compound  system  functional  remark  thermochemical threshold at 0 K [eV]
the gas-phase dissociative electron attachment e⁻ + Hguan → CH3CHNC(N(CH3)2)NHCH(CH3)2 + CH3⁻  parent molecule: N,N'-diisopropyl-N'',N''-dimethylguanidine  r2SCAN-D4//ωB97X-D3(BJ)  not checked against measurements  2.93
gas-phase ion-pair formation e⁻ + iPrOH → CH3CHOH⁺ + CH3⁻ + e⁻  parent molecule: isopropanol  CCSD(T)//ωB97X-D3(BJ)  not checked against measurements  10.33
dissociative ionization of gaseous SnF(NH2)2 into Sn(NH2)2 + F⁺ + 2 e⁻ by electron impact  -  PBE0-D3(BJ)//ωB97X-D3(BJ)  not checked against measurements  20.58
the gas-phase dissociative ionization e⁻ + Rh(acac)(cod) → Rh(acac)⁺ + cod + 2 e⁻  acac: acetylacetonato, cod: 1,5-cyclooctadiene  PBE0-D3(BJ)//ωB97X-D3(BJ)  not checked against measurements  10.65
Ni(CO)3⁻/Ni(CO)3(py) DEA channel (gas phase, intact pyridine as the neutral fragment)  py: pyridine  r2SCAN-D4//ωB97X-D3(BJ)  not checked against measurements; the double hybrid and the other functionals disagree  -0.52
gas-phase dissociative ionization e⁻ + BCl2(SMe) → BCl2⁺ + SMe + 2 e⁻  -  CCSD(T)//ωB97X-D3(BJ)  not checked against measurements  11.78
gas-phase dissociative electron attachment e⁻ + BMe2(OSiMe3) → BMe(OSiMe3)⁻ (rearranged) + CH3  -  PBE0-D3(BJ)//ωB97X-D3(BJ)  not checked against measurements  3.01
the gas-phase dissociative ionization e⁻ + SiF3(NEtMe) → SiF2(NEtMe)⁺ + F + 2 e⁻  -  ωB97M-V//ωB97X-D3(BJ)  not checked against measurements  13.93